Calculated properties

In2NbVO8 in I-4 by MACE-MPA-0 (machine-learned potential) (remark: doubtful: the cell and its end members may not have kept one structure) => ΔE_mix vs. I41/a InVO4 and I41/a InNbO4 -6.597 meV atom⁻¹